First-principles data

Formula; System; Method; Remark; Result
amorphous In-Ga oxide (In:Ga = 1:1); In atom (bonded to 5 O at 2.11 to 2.18 Å), defect-free, quenched sample 5; HSE06 on r²SCAN geometries; "such values missed their lab check, which had only other elements; a learned potential made the glass"; quadrupole coupling C_Q of ¹¹⁵In 215 MHz
amorphous In-Ga-Zn-O (In:Ga:Zn = 1:2:1); In atom (bonded to 5 O at 2.05 to 2.28 Å), sample 5, generated by quenching, no defect introduced; HSE06 on r²SCAN geometries; "such values missed their lab check, which had only other elements; a learned potential made the glass"; quadrupole coupling C_Q of ¹¹⁵In 101 MHz
amorphous In-Ga-Zn-O (In:Ga:Zn = 3:1:1); "In atom (with a share of the trapped electrons; neighbours O at 2.03, 2.10, 2.26 and 2.52 Å; nearest metal In at 2.85 Å; 1.89 Å from the defect) at an O vacancy (charge 0; the missing O was bonded to 4 In; nearest metals In at 1.8 Å, In at 1.9 Å, In at 2.3 Å, In at 2.8 Å and Zn at 3.8 Å)"; HSE06 on r²SCAN geometries; "such values missed their lab check, which had only other elements; a learned potential made the glass; the structure isn't a minimum in HSE06; includes a lasting rearrangement of the glass; the sign means little, as η is near 1"; "quadrupole coupling C_Q of ¹¹⁵In -272 MHz; field-gradient asymmetry η 0.99"
amorphous In-Ga-Zn-O (In:Ga:Zn = 2:1:2); "In atom (bonded to 5 O; 3.86 Å from the defect) at interstitial H (charge -1; as a hydroxyl; nearest metals Ga at 2.3 Å, Ga at 2.5 Å, Ga at 2.6 Å, Zn at 2.6 Å and In at 2.6 Å)"; HSE06 on r²SCAN geometries; "such values missed their lab check, which had only other elements; a learned potential made the glass; metals trap two of the electrons, and in HSE06 such forms are almost never as stable as charge +1; includes a lasting rearrangement of the glass; the sign means little, as η is near 1"; quadrupole coupling C_Q of ¹¹⁵In -172 MHz
amorphous indium gallium oxide with an atomic In:Ga ratio of 2:1; "In atom (bonded to 5 O; 2.95 Å from the defect) at interstitial H (charge +1; as a hydroxyl; nearest metals Ga at 2.2 Å, Ga at 2.5 Å, In at 2.7 Å, In at 2.8 Å and Ga at 2.8 Å)"; HSE06 on r²SCAN geometries; "such values missed their lab check, which had only other elements; a learned potential made the glass"; quadrupole coupling C_Q of ¹¹⁵In -139 MHz
amorphous indium zinc oxide with an atomic In:Zn ratio of 1:3; "In atom (bonded to 5 O; 3.33 Å from the defect) (the lower in coupling of 2 such) at an O vacancy holding two H (charge 0; as two H on metals; the missing O was bonded to 1 In and 3 Zn; nearest metals In at 2.0 Å, Zn at 2.1 Å, Zn at 2.1 Å, Zn at 2.3 Å and In at 3.3 Å)"; DFT (r2SCAN); "such values missed their lab check, which had only other elements; a learned potential made the glass"; "quadrupole coupling C_Q of ¹¹⁵In 105 MHz; field-gradient asymmetry η 0.77"
amorphous In-Ga-Zn-O (In:Ga:Zn = 1:4:1); "In atom (bonded to 6 O; 3.42 Å from the defect) at interstitial H (charge -1; as H on metal; nearest metals Ga at 1.6 Å, Ga at 1.6 Å, Ga at 2.5 Å, Ga at 3.1 Å and Ga at 3.3 Å)"; DFT (r2SCAN); "such values missed their lab check, which had only other elements; a learned potential made the glass; usually not the lowest form at this charge; includes a lasting rearrangement of the glass"; "quadrupole coupling C_Q of ¹¹⁵In 236 MHz; field-gradient asymmetry η 0.73"
amorphous indium gallium oxide with an atomic In:Ga ratio of 3:1; "In atom (bonded to 4 O and 1 H; to 5 O without the defect; 1.91 Å from the defect) at an O vacancy holding one H (charge +1; as H on metal; the missing O was bonded to 3 In and 1 Ga; nearest metals In at 2.0 Å, In at 2.1 Å, Ga at 2.1 Å, In at 2.7 Å and Ga at 3.7 Å)"; DFT (r2SCAN); "such values missed their lab check, which had only other elements; a learned potential made the glass"; "quadrupole coupling C_Q of ¹¹⁵In 133 MHz; field-gradient asymmetry η 0.81"
amorphous In-Ga-Zn oxide (In:Ga:Zn = 4:1:1); "In atom (neighbours O at 2.07, 2.15, 2.18 and 2.19 Å; H at 1.82 Å; nearest metal Zn at 2.88 Å; 1.82 Å from the defect) at an O vacancy holding one H (charge -1; as H on metal; the missing O was bonded to 3 In; nearest metals In at 1.4 Å, In at 2.2 Å, In at 2.6 Å, In at 3.6 Å and Ga at 3.8 Å)"; HSE06 on r²SCAN geometries; "such values missed their lab check, which had only other elements; a learned potential made the glass; metals trap two of the electrons, and in HSE06 such forms are almost never as stable as charge +1; includes a lasting rearrangement of the glass"; "quadrupole coupling C_Q of ¹¹⁵In 362 MHz; field-gradient asymmetry η 0.31"
amorphous indium zinc oxide with an atomic In:Zn ratio of 1:2; In atom (bonded to 5 O at 2.06 to 2.31 Å), sample 5, generated by quenching, no defect introduced; DFT (r2SCAN); "such values missed their lab check, which had only other elements; a learned potential made the glass; the sign means little, as η is near 1"; "quadrupole coupling C_Q of ¹¹⁵In 229 MHz; field-gradient asymmetry η 0.97"
amorphous indium gallium oxide with an atomic In:Ga ratio of 1:5; "In atom (bonded to 6 O; 2.54 Å from the defect) at interstitial H (charge +1; as a hydroxyl; nearest metals Ga at 2.3 Å, Ga at 2.5 Å, In at 2.5 Å, Ga at 2.6 Å and Ga at 3.0 Å)"; DFT (r2SCAN); "such values missed their lab check, which had only other elements; a learned potential made the glass"; "quadrupole coupling C_Q of ¹¹⁵In 72 MHz; field-gradient asymmetry η 0.84"
amorphous In2O3; In atom (bonded to 5 O at 2.04 to 2.22 Å), defect-free, quenched sample 7; DFT (r2SCAN); "such values missed their lab check, which had only other elements; a learned potential made the glass"; "quadrupole coupling C_Q of ¹¹⁵In -168 MHz; field-gradient asymmetry η 0.57"
amorphous In-Ga-Zn-O (In:Ga:Zn = 5:1:6); In atom (bonded to 5 O at 2.07 to 2.29 Å), sample 5, generated by quenching, no defect introduced; DFT (r2SCAN); "such values missed their lab check, which had only other elements; a learned potential made the glass"; "quadrupole coupling C_Q of ¹¹⁵In -243 MHz; field-gradient asymmetry η 0.48"
amorphous In-Ga-Zn oxide (In:Ga:Zn = 1:1:2); "In atom (bonded to 6 O; 2.76 Å from the defect) at an O vacancy holding two H (charge +2; as one H on metal and a hydroxyl; the missing O was bonded to 1 Ga and 2 Zn; nearest metals Ga at 1.9 Å, Zn at 2.0 Å, Zn at 2.5 Å, Ga at 3.3 Å and Zn at 3.4 Å)"; LAK on r²SCAN geometries; "such values missed their lab check, which had only other elements; a learned potential made the glass"; quadrupole coupling C_Q of ¹¹⁵In -90 MHz
amorphous In-Ga-Zn-O (In:Ga:Zn = 2:1:3); "In atom (bonded to 4 O; to 6 O without the defect; 2.69 Å from the defect) at an O vacancy (charge +2; the missing O was bonded to 3 In and 1 Zn; nearest metals In at 2.1 Å, In at 2.4 Å, In at 2.7 Å, Zn at 2.8 Å and Zn at 3.4 Å)"; HSE06 on r²SCAN geometries; "such values missed their lab check, which had only other elements; a learned potential made the glass; includes a lasting rearrangement of the glass"; quadrupole coupling C_Q of ¹¹⁵In -245 MHz
amorphous indium zinc oxide with an atomic In:Zn ratio of 2:1; "In atom (bonded to 6 O; 3.85 Å from the defect) at an O vacancy holding one H (charge -1; as H on metal; the missing O was bonded to 2 In and 1 Zn; nearest metals In at 1.4 Å, In at 2.0 Å, Zn at 3.1 Å, Zn at 3.2 Å and In at 3.7 Å)"; LAK on r²SCAN geometries; "such values missed their lab check, which had only other elements; a learned potential made the glass; metals trap two of the electrons, and in HSE06 such forms are almost never as stable as charge +1; includes a lasting rearrangement of the glass"; quadrupole coupling C_Q of ¹¹⁵In -101 MHz
amorphous In-Zn oxide (In:Zn = 5:1); In atom (bonded to 6 O at 2.10 to 2.29 Å) (the higher in coupling of 2 such), defect-free, quenched sample 6; DFT (r2SCAN); "such values missed their lab check, which had only other elements; a learned potential made the glass; the sign means little, as η is near 1"; "quadrupole coupling C_Q of ¹¹⁵In 102 MHz; field-gradient asymmetry η 0.99"
amorphous InGaZnO₄ cooled from the melt at 3 K/ps; "In atom (with a share of the trapped electrons; neighbours O at 2.19, 2.19, 2.37 and 2.38 Å; nearest metal Ga at 2.64 Å; 4.89 Å from the defect) at an O vacancy holding one H (charge -1; as H on metal; the missing O was bonded to 1 In, 1 Ga and 1 Zn; nearest metals Zn at 1.7 Å, In at 2.0 Å, Ga at 2.6 Å, Ga at 3.4 Å and Ga at 3.6 Å)"; DFT (r2SCAN); "such values missed their lab check, which had only other elements; a learned potential made the glass; metals trap two of the electrons, and in HSE06 such forms are almost never as stable as charge +1; the sign means little, as η is near 1"; "quadrupole coupling C_Q of ¹¹⁵In -412 MHz; field-gradient asymmetry η 0.97"
amorphous indium gallium oxide with an atomic In:Ga ratio of 1:2; "In atom (bonded to 5 O; 3.82 Å from the defect) at an O vacancy holding one H (charge +1; as H on metal; the missing O was bonded to 3 In and 1 Ga; nearest metals Ga at 1.9 Å, In at 2.1 Å, In at 2.3 Å, In at 2.7 Å and In at 3.6 Å)"; LAK on r²SCAN geometries; "such values missed their lab check, which had only other elements; a learned potential made the glass"; quadrupole coupling C_Q of ¹¹⁵In -64 MHz
amorphous indium zinc oxide with an atomic In:Zn ratio of 1:1; "In atom (bonded to 6 O; 3.33 Å from the defect) at interstitial H (charge -1; as H on metal; nearest metals Zn at 1.6 Å, Zn at 1.7 Å, In at 3.3 Å, Zn at 3.5 Å and In at 3.6 Å)"; LAK on r²SCAN geometries; "such values missed their lab check, which had only other elements; a learned potential made the glass; usually not the lowest form at this charge; the sign means little, as η is near 1"; quadrupole coupling C_Q of ¹¹⁵In 206 MHz
amorphous In-Ga-Zn-O (In:Ga:Zn = 2:3:1); "In atom (bonded to 5 O; 3.95 Å from the defect) at an O vacancy (charge 0; the missing O was bonded to 1 In and 2 Ga; nearest metals Ga at 1.7 Å, Ga at 1.8 Å, In at 2.6 Å, In at 3.2 Å and Zn at 3.5 Å)"; HSE06 on r²SCAN geometries; "such values missed their lab check, which had only other elements; a learned potential made the glass"; quadrupole coupling C_Q of ¹¹⁵In -261 MHz
amorphous In-Ga-Zn-O (In:Ga:Zn = 10:1:1); In atom (bonded to 6 O at 2.08 to 2.58 Å), sample 5, generated by quenching, no defect introduced; DFT (r2SCAN); "such values missed their lab check, which had only other elements; a learned potential made the glass"; "quadrupole coupling C_Q of ¹¹⁵In -330 MHz; field-gradient asymmetry η 0.74"
amorphous In-Ga-Zn oxide (In:Ga:Zn = 3:2:1); "In atom (bonded to 6 O; to 5 O without the defect; 2.35 Å from the defect) at an O vacancy (charge +2; the missing O was bonded to 1 In and 2 Ga; nearest metals Ga at 1.7 Å, In at 2.3 Å, Ga at 2.9 Å, Ga at 3.0 Å and In at 3.5 Å)"; DFT (r2SCAN); "such values missed their lab check, which had only other elements; a learned potential made the glass"; "quadrupole coupling C_Q of ¹¹⁵In -140 MHz; field-gradient asymmetry η 0.54"
amorphous indium zinc oxide with an atomic In:Zn ratio of 1:5; In atom (bonded to 5 O at 2.09 to 2.41 Å), sample 6, generated by quenching, no defect introduced; DFT (r2SCAN); "such values missed their lab check, which had only other elements; a learned potential made the glass"; "quadrupole coupling C_Q of ¹¹⁵In 185 MHz; field-gradient asymmetry η 0.64"